First-principles data

| formula | symmetry | theory | ΔHf [eV/atom] |
|---|---|---|---|
| Mn2Ga2O7 | Fd-3m, No. 227 | r2SCAN+U | -1.79 |
| CuInSiTe4 | I-4, No. 82 | r2SCAN+rVV10 | -0.22 |
| InSbTe2 | P4/mmm, No. 123 | r2SCAN meta-GGA | -0.20 |
| CaMgGeO4 | Pnma | r2SCAN meta-GGA | -2.69 |